Within DFT (PBEsol), a Va_Hg^{0} center (site 2 of 2) in MgCdHgS3 (Cm) (supercell of 24 atoms) (remark: doubtful: the moment doesn't fit the electron count, so bands are partly filled on this k-mesh) is found to have a net spin magnetization integrated over the cell of 0.651 μB and a highest spin moment of any atom of 0.111 μB.
TaSn2PtSe8 (Pm) was studied in DFT (r2SCAN), where its density of states N(E) averaged over approximately E_F ± 0.4 eV equals 0.217 states/eV per atom.
Within AM05, the (110) surface of Sc2RuCo (Fm-3m) (11.0 Å film) (remark: doubtful: it includes the strain energy of another functional's geometry) is found to have a surface formation energy of 2.19 J/m2.
Within hybrid DFT (HSE06), a Va_Ga^{0} center (site 1 of 3) in In2Ga3Al2Sb7 (Imm2) (28-atom supercell, elemental reference states) (remark: doubtful: it includes the strain energy of another functional's geometry) is found to have an E_f of 2.92 eV.
Within DFT (r2SCAN), Co3Si2Ge (P-3m1) is found to have a cell volume per atom of 11.1 Å^3/atom.
Within BLYP, the (010) Na3SbCo2O6 surface (C2/m) (4.5 Å thick layer) (remark: doubtful: it includes the strain energy of another functional's geometry) is found to have a surface formation energy of 0.66 J/m2.
BaCuO2 (P4/mmm) was studied in hybrid DFT (HSE06), where its density of states N(E) averaged over approximately E_F ± 0.4 eV equals 0.151 states/eV per atom, its Voigt–Reuss–Hill shear modulus equals 59.84 GPa, its E_VRH equals 151.5 GPa, its c11 equals 197.0 GPa, its c12 equals 99.66 GPa and its c13 equals 52.84 GPa.
A Va_Pd^{0} center (site 3 of 4) in Ta2VPd9 (P4/mmm) (24-atom supercell, elemental reference states) was studied in DFT (PBEsol) (remark: not the ground state), where its E_f equals 2.38 eV.
Within MS-PBEl, the (001) Pd3AuCu surface (C2/c) (4.5 Å thick layer) (remark: doubtful: it includes the strain energy of another functional's geometry) is found to have a surface formation energy of 1.35 J/m2.
Within hybrid DFT (HSE06), CaAl2O4 (P2_1/m) is found to have a threshold energy for strong absorption (10 per micrometer) of 7.607 eV, a reflectivity at 589 nm of 6.608 %, a refractive index at 589 nm of 1.692, an optical extinction coefficient at a wavelength of 589 nm of 0.000, a refractive index at 193 nm of 1.875 and an optical extinction coefficient at a wavelength of 193 nm of 0.000. Measurements on CaAl2O4 (P21/c) find a refractive index of 1.643 (at 589 nm, single value).
the (110) Ag2ZnF5 surface (Cmcm) (8.0 Å thick layer) was studied in r2SCAN+SOC, where its electron affinity χ equals 6.82 eV.
A B_Ge center in melilite-type Ba2MgGe2O7 (1/4 substitution) was studied in DFT (PBEsol), where its net spin magnetization integrated over the cell equals 1 μB and its highest spin moment of any atom equals 0.415 μB.